DFT results

Compound & Symmetry & System & Theory & Remark & Result & expt. \\
\hline
Al,Mo-codoped polar orthorhombic HfO2 (Pca2₁) with 12.5% Al and 6.25% Mo on the cation sites & - & stress-free, one quasi-random Hf26Al4Mo2O64 cell & DFT-PBEsol & not checked against measurements & mean optical permittivity 5.23 & - \\
CH3CH(CH3)NCHCH3* → CH3CH(CH3)NCCH3* + H* on Al/Cu-terminated η2-CuAl(001) (axes b < c < a) & - & - & r²SCAN+rVV10//rev-vdW-DF2 & not checked against measurements & reaction energy (each species adsorbed separately) 0.06 eV & - \\
wurtzite GaN & P63mc & Mn on Ga's site next to O on N's site, in its lowest form at each charge & DD-r²SCAN & not checked against measurements & relaxation volume (charge 0) 4.0 Å³; slope of the formation energy with tensile biaxial strain in the (001) plane (charge 0) -89 meV/%; slope of the formation energy with tensile strain under uniaxial stress along [100] (charge 0, minimum over orientations) -32 meV/%; slope of the formation energy with tensile strain under uniaxial stress along [100] (charge 0, maximum over orientations) -25 meV/% & - \\
BPSG (Si28B6P4O75 model, Si:B:P = 14:3:2) & - & reaction Si-O + H2S → Si-SH + H-O of one molecule with one Si-O bond, at one 1.62 Å bond picked as typical, with the attacked Si bonded to 4 O, and the leaving O to 2 Si at an angle of 143° to the bond & r²SCAN on r²SCAN+rVV10 geometries & the same calculation in r2SCAN+rVV10 missed its lab check on reaction energies; the glass is a bond-switching model & reaction energy (from the free gas and the empty glass, negative if favourable) 1.95 eV & - \\
Al1 P1 & F-43m, cubic & - & DFT-r2SCAN & - & lattice constant a 5.474 Å & a = 5.451 Å (cubic) \\
O vacancy with added NH near the interface of amorphous HfO2 on amorphous In2O3 & - & 0.0 Å into the amorphous HfO2 from interface 1 & DFT-HSE06 & one site in one model; the passivant doesn't stay bonded at the defect; the defect moves or rebonds away from this site; its depth differs with its charge; this method missed its lab check & isotropic N-14 hyperfine coupling of the atom with the most spin (charge state +5) 38.2 MHz & - \\
bare W(110) slab & - & C atom (in CH3O; bonded to 3 H and O) of reacted Si(nPr)(OMe)3 (split into C5H13O2Si (on W) and CH3O (on W)), coverage 0.67 per nm² & RPBE ΔSCF on r²SCAN+rVV10 geometries & not checked against measurements; other products may be lower & core-level C 1s binding-energy shift (relative to C bonded to 3 H and O in gaseous Si(nPr)(OMe)3, a mean over 3 such atoms, after adding the adsorbate-free surface's work function) -1.40 eV & - \\
gaseous SbCl2(OiPr)⁺ & - & doublet, cation of: dichloro(isopropoxo)antimony & ωB97X-D3(BJ) & the ion is at best metastable & shortest Sb-Cl distance (center to ligand) 2.279 Å; longest Sb-Cl distance (center to ligand) 2.289 Å; Sb-O distance 2.120 Å; Cl-Sb-Cl angle 98 degrees; smallest Cl-Sb-O angle 90 degrees; largest Cl-Sb-O angle 94 degrees & - \\
rhombohedral LiNbO3 & R3c, rhombohedral & Pt interstitial & DFT-r2SCAN & the spin is unsure; a lower state may be missing; the guest may have taken a host atom's site & unpaired electrons (charge +6) 2; unpaired electrons (charge +5) 1; unpaired electrons (charge +4) 0.0; unpaired electrons (charge +2) 0.0; unpaired electrons (charge 0) 0.0; local moment on the Pt atom (charge +6, in its PAW sphere) 0.61 μB & - \\
adsorbate-free Pd(111) surface & - & ordered monolayer of the amine C10H6F17N (R-NH2 → RNH2*, R = 1H,1H,2H,2H-perfluorodecyl), 3.81 molecules per nm², 1 per cell & BEEF-vdW on rev-vdW-DF2 geometries & this kind of calculation missed its lab check; r2SCAN+rVV10's magnetism here may be an artefact; such changes were mostly too negative & change in work function on coating -1.53 eV & - \\
Hdmap adsorbed on Al-terminated Ni2Al3(10-11) & - & Hdmap: 1-dimethylamino-2-propanol & rev-vdW-DF2 & - & shortest bond from adsorbate O to surface Al 2.02 Å; shortest bond from adsorbate N to surface Al 2.29 Å; longest C-C bond length within the adsorbate 1.54 Å; C-O bond length within the adsorbate 1.47 Å; longest C-N bond length within the adsorbate 1.50 Å & - \\
diamond (C) & - & Ga on a lattice site, charge 0, spin 1/2, about C3v symmetry, nucleus: C with 4 C at 1.53 to 1.54 Å, 3.72 Å from the atom with the most spin, mean of 3 alike & DFT-HSE06 & - & principal ¹³C hyperfine value (smallest in size) 2.11 MHz; principal ¹³C hyperfine value (middle in size) 2.18 MHz; principal ¹³C hyperfine value (largest in size) 6.69 MHz; core-polarization part of the isotropic ¹³C hyperfine coupling -1.24 MHz & - \\
elementary step Al(C2H5)2(ads) + CuCl(ads) → Al(C2H5)2Cl(ads) + Cu(ads) on θ-CuAl2(101) (Al/Cu termination) & - & - & harmonic transition-state theory on rev-vdW-DF2 & this method missed its lab check on barriers; the saddle is only one stage's, and another may be higher; DFT didn't follow the whole path & log10 of the forward rate constant in s⁻¹ (200 °C, per site at unit coverages) 11.8; log10 of the forward rate constant in s⁻¹ (300 °C, per site at unit coverages) 11.8; log10 of the forward rate constant in s⁻¹ (400 °C, per site at unit coverages) 11.8; log10 of the backward rate constant in s⁻¹ (300 °C, per site at unit coverages) 9.5 & - \\
gas-phase dissociation Zr(OMe)3(OSiMe3)⁺ → Zr(OMe)3⁺ + OSiMe3 & - & - & ωB97M-V//ωB97X-D3(BJ) & not checked against measurements & dissociation energy at 0 K 2.77 eV & - \\
(Ge, Ce):ZrO2, antipolar orthorhombic Pbca, Ge/(all cations) = 6.25%, Ce/(all cations) = 6.25% & - & stress-free, one quasi-random Zr28Ge2Ce2O64 cell & DFT-PBEsol & not checked against measurements & shortest edge of the pseudocubic cell 5.040 Å; middle edge of the pseudocubic cell 5.082 Å; longest edge of the pseudocubic cell 5.239 Å & - \\
CdF2(111) surface & - & ligand transfer F* + BCl3 → Cl* + BFCl2, which hands Cl to a top Cd atom (originally bonded to 7 F), 1.50 nm² cell & rev-vdW-DF2//r²SCAN+rVV10 & r2SCAN+rVV10 missed its lab check on barriers; a barrierless path may exist; a more strongly bound state lies off this path; the saddle may be that of another motion & overall barrier (largest rise from any state to a later one, desorption included) 0.20 eV & - \\
the reaction N2H4* → 2 NH2* on Ir(100) & - & - & rev-vdW-DF2 & this method missed its lab check & activation barrier from the adsorbed reactant 0.26 eV; energy of the transition state relative to the gas-phase reactant -1.70 eV & - \\
amorphous InGaZnO4 & - & O atom (bonded to 1 Ga and 2 Zn; to 1 In, 1 Ga and 2 Zn without the defect; 2.77 Å from the defect) at interstitial H (charge +1; as a hydroxyl; nearest metals Ga at 2.5 Å, Ga at 2.5 Å, In at 2.8 Å, In at 2.8 Å and Ga at 3.2 Å) & HSE06 on r²SCAN geometries & such values missed their lab check; a learned potential made the glass; includes a lasting rearrangement of the glass & quadrupole coupling C_Q of ¹⁷O -3.87 MHz & - \\
Si(111):H (one H per top Si atom) after exchange of 5.2 H per nm² for Cl & - & one impact of a neutral 25 eV Ar atom, incident along the normal, on a line that passes 1.16 Å from Cl 2.0 Å above the top and 1.16 Å from Si 0.1 Å below the top, slab at 0 K & PBEsol molecular dynamics & not checked against measurements; one trajectory, not a mean & greatest depth of the Ar (below the host's highest atom, negative above it) -0.84 Å; greatest recoil energy of any of the slab's atoms 8.13 eV & - \\
near-interface Ge dangling bond with three Ge back-bonds at HfO2/Ge(001) & - & 0.7 Å into the Ge from interface 2, the lower (001) face of Ge against HfO2, total charge 0, reaction: Ge• + H2 → Ge-H + H & LC-ωPBE & one path at one site in one model; an end point may not be fully relaxed; may include a change elsewhere in the stack; not checked against measurements & reaction energy from separated reactants to separated products 1.19 eV & - \\
pristine (0001) surface of hexagonal La2O3 & - & ordered monolayer of the phosphonic acid C10H6F17O3P (R-PO(OH)2 → RPO3H* + H*, R = 1H,1H,2H,2H-perfluorodecyl, H* on a surface anion) & optB88-vdW on rev-vdW-DF2 geometries & this kind of calculation missed its lab check; at one density or more, protons moved, so the layer isn't quite the equation's product; at one density or more, includes a rearrangement of the surface & packing density with the lowest energy per molecule (out of 2.49, 2.99 and 3.74) 2.99 molecules/nm² & - \\
amorphous In-Ga oxide (In:Ga = 1:2) & - & O atom (neighbours Ga at 1.85 Å (which has 4 O), Ga at 1.89 Å (5 O), Ga at 1.94 Å (5 O); 2.37 Å from the defect) at an O vacancy with one H 4.3 Å away (charge +1; as H on metal; the missing O was bonded to 1 In and 2 Ga; the metals nearest to the vacant site are Ga at 1.9 Å, In at 2.0 Å, Ga at 2.3 Å, In at 2.9 Å and Ga at 3.5 Å) & LAK on r²SCAN geometries & such values missed their lab check; a learned potential made the glass & quadrupole coupling C_Q of ¹⁷O 5.37 MHz; field-gradient asymmetry η 0.38 & - \\
Ta & Im-3m & Ir migration by the interstitial mechanism & DFT-r2SCAN & this method missed its lab check & energy of the highest saddle above the substitutional guest 4.65 eV & - \\
normal spinel MgAl2O4 & - & Zr on the Mg site & r²SCAN with HSE06 band edges & such peaks were too low in GaN & emission peak if radiative (hole capture at charge +1) 4.11 eV & - \\
bare InAs(110) & - & reaction H2S(g) → SH* + H* (dissociative adsorption; SH goes to the In atom and H to the As atom) at two bonded surface atoms (bare In and bare As), 1.57 nm² cell & transition-state theory on RPBE//r²SCAN+rVV10 & r2SCAN+rVV10 missed its lab check on barriers & log10 of the rate of crossing the barrier in s⁻¹ (from the gas at 1 Torr, per free site, 400 °C) -2.7; log10 of the rate of crossing the barrier in s⁻¹ (from the gas at 1 Torr, per free site, 550 °C) -1.7; log10 of the rate of crossing the barrier in s⁻¹ (from the gas at 1 Torr, per free site, 700 °C) -1.0; log10 of the rate constant of crossing the barrier in s⁻¹ (from the adsorbed state, 400 °C) 6.2 & - \\
Hf1 O4 Zr1 & Pc, monoclinic & complex of Sc on the Hf site and Ti on the Hf site, polar orthorhombic phase, Hf and Zr in alternate (001) planes, charge 0, spin 1/2, about C1 symmetry, nucleus: Ti with 7 O at 1.86 to 2.34 Å, part of the defect, 2.16 Å from the atom with the most spin & r²SCAN on HSE06 geometries & transition-metal guests' couplings missed their lab check; a lower, rearranged state exists; much of the isotropic part may be the PAW potential's error; the orbital term is left out, and may be large; in a test radical the isotropic part was over 25% off the all-electron value & isotropic ⁴⁷Ti hyperfine coupling a 4.62 MHz & - \\
monoclinic HfO2 & P21/c & Al on Hf's site next to Si on Hf's site, charge 0, spin 1/2, about C1 symmetry, nucleus: O with 1 O at 2.13 Å and 3 Hf at 2.14 to 2.20 Å, with the most spin & DD-PBE0 on HSE06 geometries & a lower, rearranged state exists & isotropic ¹⁷O hyperfine coupling a -78.3 MHz; axial ¹⁷O hyperfine coupling b (A∥ = a + 2b) -92.5 MHz; quadrupole coupling eQVzz/h of ¹⁷O -8.24 MHz; net spin on the atom (in its Voronoi cell) 0.571 electrons & - \\
β-Si3N4(0001) with 6.0 OH and 6.0 NH per nm² & - & surface O atom (bonded to Si, and to Mo of the adsorbate; accepting an H bond from N; level with the adsorbate-free surface's top heavy atom) beside intact adsorbed MoF6, coverage 0.67 per nm² & PBEsol ΔSCF on r²SCAN+rVV10 geometries & its lab check passed, but had no case like this; the surface is metastable, as it has a lower form; a bond of the surface opens & core-level O 1s binding energy (from the vacuum level of the adsorbate-free surface, calibrated to one measured line) 537.17 eV & - \\
bare wurtzite ZnO(10-10) & - & surface Zn atom (bonded to 3 O, and to S of the adsorbate; 0.2 Å above the adsorbate-free surface's top heavy atom) beside reacted EtSH (split into C2H5S (on Zn) and H (on O)), coverage 0.75 per nm² & r²SCAN ΔSCF on r²SCAN+rVV10 geometries & its lab check passed, but had no case like this; other products may be lower & core-level Zn 2p3/2 binding-energy shift (relative to the substrate's own line) -0.10 eV; initial-state part of the Zn 2p3/2 shift (relative to the substrate's own line) 0.09 eV; final-state (screening) part of the Zn 2p3/2 shift (relative to the substrate's own line) -0.19 eV & - \\
Co & P63/mmc, hexagonal & S trapped at a vacancy, ferromagnetic & PBEsol on rescaled RPBE geometries & not checked against measurements & log10 of the vacancies per host atom needed to trap half of the S (100 °C) -58.5; log10 of the vacancies per host atom needed to trap half of the S (400 °C) -33.0; log10 of the vacancies per host atom needed to trap half of the S (800 °C) -21.2 & - \\
C6H6(ads) on the mixed Si–Ti termination of C54-TiSi2(131) (unit cell edges a < b < c) & - & - & RPBE//rev-vdW-DF2 & the same calculation in rev-vdW-DF2 missed its lab check & adsorption energy (negative if bound) -0.10 eV; formation energy (against CH4(g) and H2(g)) 6.90 eV & - \\
Nb & Im-3m, cubic & Ti-O pair (Ti on Nb's site and interstitial O), 108-site supercell, 3.69 Å apart, sharing 2 host neighbours, O beside 6 Nb & RPBE on rescaled r²SCAN geometries & not checked against measurements & binding energy (positive if they attract) 0.003 eV & - \\